Computed values

Formula  Symmetry  Theory  Remark  Result
CaGa₃Al  I4mm, tetragonal  SevenNet-0 (machine-learned potential)  -  Hill-averaged shear modulus G_H 8.63 GPa; Hill Young's modulus E_H 24.48 GPa; elastic stiffness constant C11 55.46 GPa; elastic stiffness constant C12 42.44 GPa; elastic stiffness constant C13 44.96 GPa; elastic stiffness constant C33 77.16 GPa
NaS2F2  C2/m  DFT-LDA  -  cell volume per atom 14.9 Å^3/atom
WRh2  Immm  GGA-PBEsol  -  calculated electronic band gap 0.00 eV
MgSeO₄  I4̄, tetragonal  MACE-MPA-0+D3(BJ) (machine-learned potential)  without LO-TO splitting  highest phonon wavenumber at q = 0 (without LO–TO splitting) 843 1/cm
RbNa₂Sc₃Te₆  Cm, monoclinic  r²SCAN  -  formation energy per atom -1.41 eV per atom
PtAl₃  Cmcm, orthorhombic  GGA-PBEsol  -  density of states within about 0.2 eV of the Fermi energy 0.286 states/eV per atom; Hill-averaged shear modulus G_H 48.58 GPa; Hill Young's modulus E_H 127.1 GPa; Poisson's ratio from the Hill-averaged bulk and shear moduli 0.308; longitudinal wave velocity of the polycrystalline aggregate 4.782 km s⁻¹; shear sound speed (polycrystalline) 2.520 km s⁻¹
CsRbOsO4  I-4  GGA-PBEsol  -  Hill-averaged shear modulus G_H 3.33 GPa; Hill Young's modulus E_H 9.33 GPa; elastic stiffness constant C11 26.34 GPa; elastic stiffness constant C12 12.22 GPa; elastic stiffness constant C13 11.16 GPa
In₇P₅As₂  R3m, rhombohedral  r²SCAN  -  calculated electronic band gap 0.56 eV